Calculated properties

Task: estimate the r2SCAN+rVV10 with HSE06 band edges result for orthorhombic RbO (001) covered by rock-salt NdSb (100) (remark: this method failed a lab check: a barrier's change between two metals on one substrate; 4f levels left out).
Answer: E$_c$ − E$_F$ at the interface 2.66 eV and E$_F$ − E$_v$ at the interface 0.84 eV

Task: estimate the r2SCAN with HSE06 band edges result for NiGa on SiGe(001) (remark: this method failed its lab check).
Answer: E$_c$ − E$_F$ at the interface 0.70 eV and E$_F$ − E$_v$ at the interface 0.34 eV